We ran HSE06 on tetragonal ZnNi$_2$IrB in P4/mmm and found that its V/N is 12 Å³/atom.